CuAu-ordered GaAlAs2 in P-4m2, Al-site Sn, alloy with an ordered atomic arrangement
functional: HSE06
remark: this method missed its lab check
upper limit of the stable charge-state range: 1 e
lowest stable charge state: 0.00 e

wurtzite ZnO in P6_3mc, interstitial N atom
functional: r2SCAN with HSE06 band edges
remark: a lower state may be missing
upper limit of the stable charge-state range: 1 e
lowest stable charge state: 0.00 e

InAl7N8 in Cm, Be on Al's site, an ordered alloy, on the 4b site with 4 N neighbours at a mean 1.89 Å
functional: HSE06
remark: a further charge may be stable; not checked against measurements
upper limit of the stable charge-state range: 0.00 e
lowest stable charge state: -1 e

tetragonal HfO2, Hf-site Al
functional: DD-RSH-CAM
remark: this method missed its lab check
upper limit of the stable charge-state range: 1 e
lowest stable charge state: -1 e

3C-SiC, C-site Pd
functional: HSE06
upper limit of the stable charge-state range: 2 e
lowest stable charge state: 0.00 e

HfZrO4 in P2_1, Hf-site C, alloy with an ordered atomic arrangement
functional: r2SCAN with HSE06 band edges
remark: the carriers may be the host's own; a charge may not be stable; a further charge may be stable
upper limit of the stable charge-state range: 4 e

rock salt MgO, interstitial Ag atom
functional: DD-RSH-CAM
remark: a lower state may be missing; the carriers may be the host's own; a charge may not be stable; a further charge may be stable; this method missed its lab check
upper limit of the stable charge-state range: 3 e

GeSi3 in P-4m2, interstitial Co atom, alloy with an ordered atomic arrangement
functional: HSE06
remark: a lower state may be missing; a further charge may be stable; this method missed its lab check
upper limit of the stable charge-state range: 1 e
lowest stable charge state: 0.00 e